At the r²SCAN level, MnPt₅As [#123] (remark: metallic, and in good metals electrons carry most of the heat) shows a Pugh's ductility index (B/G) of 2.85, a longitudinal wave velocity of 4.31 km s⁻¹, a transverse wave speed cT of 2.11 km s⁻¹, an average sound velocity of 2.37 km s⁻¹, a characteristic Debye temperature Θ of 281 K and a minimum lattice thermal conductivity κ_min of 0.75 W m⁻¹ K⁻¹. At the r2SCAN+rVV10 level, Ba2GaGeAs [P21/m] shows a Pugh's ductility index (B/G) of 2.50, a longitudinal wave velocity of 2.87 km s⁻¹, a transverse wave speed cT of 1.47 km s⁻¹, an average sound velocity of 1.65 km s⁻¹, a characteristic Debye temperature Θ of 153 K and a minimum lattice thermal conductivity κ_min of 0.31 W m⁻¹ K⁻¹.